At the ωB97M-V without VV10//ωB97X-D3(BJ) level, gaseous BMe2(OMe) (name: methoxydimethylborane) (remark: not checked against measurements) shows an orientationally averaged static electronic polarizability of 8.61 Å3.
At the PW6B95-D3(BJ)//ωB97X-D3(BJ) level, the gas-phase reaction CH3CH2SH + SiH(NH2)3 → H2 + Si(NH2)3(SCH2CH3) (second reactant: a molecular model of a hydride on nitride; surface modeled: silicon nitride) (remark: not checked against measurements) shows an enthalpy change from reactants to products at 298 K of -57.0 kJ mol⁻¹.
According to transition-state theory on optB88-vdW//r2SCAN+rVV10, the reaction SiMe2(NMe2)2 → SiMe2(NMe2)* + NMe2* (SiMe2(NMe2)2 = bis(dimethylamino)dimethylsilane) on bare Ru(0001) (1.01 nm² cell, gas at 10 Pa) (remark: r2SCAN+rVV10 missed its lab check on sticking probabilities; with estimated vibrations) has a log10 of the rate constant from the adsorbed state in s⁻¹ at 250 °C of 5.8.
According to ωB97M-V/SMD//B3LYP-D4 with no outer waters, the aqueous conversion of [Co(C6H5O2)(H2O)4]⁺ (octahedral, quartet, ligand bound by 1 phenolic O and 1 phenolic OH, protonated at coordinated phenolic O) to [Co(C6H5O2)(H2O)3]⁺ (trigonal bipyramidal, quartet, ligand bound by 1 phenolic O and 1 phenolic OH, protonated at coordinated phenolic O) (balanced by liquid water; ligand, in any protonation state: catecholate) (remark: not checked against measurements) has a standard Gibbs energy change at 25 °C of 8.9 kJ mol⁻¹.
At the harmonic transition-state theory on r2SCAN+rVV10//rev-vdW-DF2 level, the reaction HCHO* → CH2* + O* on Mo(111) (remark: the same calculation in rev-vdW-DF2 missed its lab check on barriers) shows a log₁₀ of the forward rate constant k_f (s⁻¹) at 200 °C of 6.5, a log₁₀ of the forward rate constant k_f (s⁻¹) at 300 °C of 7.7, a log₁₀ of the forward rate constant k_f (s⁻¹) at 400 °C of 8.5, a log10 of the reverse rate constant in s⁻¹ at 300 °C, per site at unit coverages of -2.2 and a base-10 logarithm of the reactive sticking coefficient at 300 °C of 0.0.
According to r2SCAN ΔSCF, an O atom (neighbours Ga at 1.84 Å (which has 4 O), Ga at 1.85 Å (4 O), In at 2.16 Å (5 O); 2.94 Å from the defect) at an O vacancy (charge 0; the missing O was bonded to 2 Ga and 1 Zn; nearest metals Zn at 1.4 Å, Ga at 1.7 Å, Ga at 2.8 Å, Ga at 3.6 Å and In at 3.7 Å) in InGaZnO4 in a low-density amorphous state at 5.24 g/cm³ (remark: not checked against measurements; a learned potential made the glass) has an O 1s core-level shift (CLS) from the mean O binding energy in the pristine film of 0.66 eV.
According to DD-r2SCAN, tin incorporated on the aluminum sublattice in α-Al2O3 (R-3c, No. 167) (in its lowest form at each charge) (remark: not checked against measurements) has a trap level E_t − E_v (+1/-1) of 7.25 eV, a pressure coefficient of the (+1/-1) transition level relative to the valence band maximum of 24 meV/GPa and a pressure coefficient of the (+1/-1) transition level relative to the conduction band, as depth below the CBM of 26 meV/GPa.
According to r2SCAN with HSE06 band edges + a polaron self-interaction correction, carbon incorporated on the silicon sublattice in beta-Si3N4 (in the growth that favours it most, with chemical potentials relative to the elements of 0 eV for C and -1.6 eV for Si) (remark: not checked against measurements) has a formation energy (charge +1, Fermi level at VBM) of 3.97 eV.
At the LAK on r2SCAN geometries level, Si3Ge (space group P-4m2) with 12.5% of the Ge atoms replaced by Bi (1.5×10²¹ cm⁻³) (ordered alloy, periodic array of neutral dopants, at the undoped r2SCAN lattice, no spin-orbit coupling) (remark: the same calculation in HSE06 missed its lab check) shows an optical effective mass for the same electron doping modeled by a rigid Fermi-level shift in the undoped host of 0.473 m0 and a rigid-band unscreened plasma energy of the pristine host at equal electron density of 2.10 eV.
According to r2SCAN, an O atom (bonded to 4 In; 3.49 Å from the defect) (the higher in coupling of 2 such) at interstitial H (charge +1; as a hydroxyl; nearest metals In at 2.4 Å, In at 2.4 Å, In at 2.8 Å, In at 2.9 Å and In at 3.3 Å) in In2O3 in the amorphous state (remark: such values missed their lab check; a learned potential made the glass) has a nuclear quadrupole coupling constant C_Q of ¹⁷O of -2.31 MHz and a quadrupolar asymmetry of 0.49.
According to r2SCAN-D4//ωB97X-D3(BJ), the gas-phase ion-pair formation e⁻ + SnF2Br2 → SnFBr2⁺ + F⁻ + e⁻ (remark: not checked against measurements) has an E_th (thermochemical, 0 K) of 9.97 eV.
At the binary-encounter-Bethe (BEB) theory on Hartree-Fock orbitals with an ωB97M-V threshold level, gaseous HfCl3(Me-amd) (name: trichloro(N,N'-dimethylacetamidinato)hafnium) (remark: not checked against measurements; Hartree-Fock's electronic state may differ from DFT's) shows a total electron impact ionisation cross-section at 10 eV of 0.201 Å², a total electron impact ionisation cross-section at 12 eV of 0.556 Å², a total electron impact ionisation cross-section at 15 eV of 3.02 Å², a total electron impact ionisation cross-section at 20 eV of 8.72 Å², a total electron impact ionisation cross-section at 30 eV of 17.1 Å² and a total electron impact ionisation cross-section at 50 eV of 24.1 Å².
At the r2SCAN+rVV10 level, a shorted capacitor of polar (Pca21) Hf0.5Zr0.5O2 (001) between C-ended TaC(111) electrodes (8 cation planes thick, ordered alloy, rock-salt TaC strained to fit the film, single domain, polarization counted from cubic fluorite, planes counted from the interface that the polarization points away from) (remark: not checked against measurements; an electrode reconstructed; an interface reacted) shows an out-of-plane polar cation–anion displacement in cation layer 2 of 0.30 Å, an out-of-plane polar cation–anion displacement in cation layer 3 of 0.32 Å, an out-of-plane polar cation–anion displacement in cation layer 4 of 0.32 Å, an out-of-plane polar cation–anion displacement in cation layer 5 of 0.33 Å, an out-of-plane polar cation–anion displacement in cation layer 6 of 0.33 Å and an out-of-plane polar cation–anion displacement in cation layer 7 of 0.33 Å.
According to r2SCAN, slip by 1/2[1-10] on (111) in Ge (Fd-3m) (in the shuffle set, under 3% compressive strain along the plane's normal, counting the work against that constant stress) (remark: not checked against measurements) has an unstable stacking-fault energy, relaxed only along the normal of 1566 mJ/m², a fractional slip displacement at the energy maximum, relaxed only along the plane normal of 0.5 and a theoretical shear strength from the maximum slope of the γ-surface slip path, with relaxation only perpendicular to the slip plane of 13.63 GPa.
According to HSE06+D3(BJ)//r2SCAN+rVV10, Ru/Si(100)-p(2×2) (single adatom, clean surface with buckled dimers) (including any reaction with the surface) (remark: the same calculation in r2SCAN+rVV10 missed its lab check; it reacts with the surface, and a lower structure may well be missing; the program warned about an electronic state) has an adatom binding energy E_b, free-atom reference (positive = bound) of 4.26 eV.
At the r2SCAN+rVV10 level, Sr-Hf co-doped wurtzite AlN with 4.17% Sr and 4.17% Hf on the cation sites (stress-free, one quasi-random Al44Sr2Hf2N48 cell) shows an average Bader charge of Al of 2.50 e, an average Bader charge of Sr of 1.40 e, an average Bader charge of Hf of 2.35 e and an average Bader charge of N of -2.44 e.
According to r2SCAN ΔSCF on r2SCAN+rVV10 geometries, a surface Ru atom (bonded to 6 Al and 4 Ru, and to Cl of the adsorbate; level with the adsorbate-free surface's top heavy atom; one of 3 alike) beside reacted WCl5 (split into Cl3W (on Al and Ru) and 2 × Cl (on Al and Ru)) on clean (110)-oriented RuAl surface (coverage 1.00 per nm²) (remark: its lab check passed, but had no case like this; other products may be lower) has a Ru 3d5/2 binding energy shift relative to the substrate peak of -0.02 eV, an initial-state component of the Ru 3d5/2 binding energy shift with respect to the substrate line of 0.08 eV and a Ru 3d5/2 core-level shift from the substrate line (final-state part only) of -0.10 eV.
According to r2SCAN+rVV10, MgCp2 adsorbed on α-cristobalite SiO2(101) with 4.9 single silanols per nm² (coverage 0.61 per nm², intact) (remark: partly dissociated, with a bond stretched by over 18%) has a surface deformation energy of 0.31 eV, a distortion energy of the adsorbate, E_dist,ads of 0.97 eV, an adsorbate-surface interaction energy E_int at the adsorbed geometry of -2.12 eV and a change in nonlocal dispersion energy on adsorption of -0.40 eV.
According to HSE06, polar o-HfO2 co-doped on the cation sublattice with La (6.25%) and Ta (6.25%) (stress-free, one quasi-random Hf28La2Ta2O64 cell) (remark: not checked against measurements) has a calculated E_gap (counting any defect levels) of 5.36 eV.
According to DD-r2SCAN, lithium incorporated on the hafnium sublattice in monoclinic HfO2 (in its lowest form at each charge) (remark: not checked against measurements) has a trap level E_t − E_v (-1/-3) of 2.09 eV, a pressure coefficient of the (-1/-3) transition level relative to the valence band maximum of 14 meV/GPa and a pressure coefficient of the (-1/-3) transition level relative to the conduction band, as depth below the CBM of -7 meV/GPa.
At the RPBE//rev-vdW-DF2 level, CN* dissociation to C* and N* on the Co/Si termination of CoSi(100) (remark: not checked against measurements; the surface itself rearranges) shows a reaction energy relative to isolated adsorbed species, without coadsorbate interactions of 1.53 eV.
According to HSE06 on r2SCAN geometries, an In atom (bonded to 5 O; 3.73 Å from the defect) at an O vacancy (charge +2; the missing O was bonded to 1 In and 3 Zn; nearest metals Zn at 2.0 Å, Zn at 2.2 Å, In at 2.4 Å, Zn at 2.7 Å and Zn at 3.3 Å) in amorphous In-Zn-O with In:Zn = 1:2 (remark: such values missed their lab check, which had only other elements; a learned potential made the glass; includes a lasting rearrangement of the glass) has a ¹¹⁵In quadrupole coupling C_Q (eQV_zz/h) of -231 MHz.
At the transition-state theory on rev-vdW-DF2//r2SCAN+rVV10 level, the reaction O-H* + Mo(NtBu)2(NMe2)2 → O-Mo(NtBu)(NHtBu)(NMe2)2* (Mo(NtBu)2(NMe2)2 = bis(tert-butylimido)bis(dimethylamido)molybdenum) on hydroxylated m-ZrO2(-111) surface (4.5 bridging OH/nm²) (1.33 nm² cell, gas at 10 Pa) (remark: this method missed its lab check on sticking probabilities; includes a rearrangement of the surface; the product can fall back, so it assumes a further step that takes 1 s; the product is barely a minimum) shows a log10 of the net rate per site in s⁻¹ at 150 °C, ignoring competing reactions of -5.7, a log10 of the net rate per site in s⁻¹ at 250 °C, ignoring competing reactions of -8.6, a log10 of the net rate per site in s⁻¹ at 350 °C, ignoring competing reactions of -10.6 and a log10 of the net rate per site in s⁻¹ at 450 °C, ignoring competing reactions of -12.1.
At the detailed balance with unit sticking on rev-vdW-DF2 level, ZnCl2 on Rh(111) (remark: this method missed its lab check on binding energies; some starts fell apart, so it may be short-lived) shows a log10(k_des/s⁻¹) at 200 °C of -3.7, a log10(k_des/s⁻¹) at 300 °C of -0.4 and a log10(k_des/s⁻¹) at 400 °C of 1.9.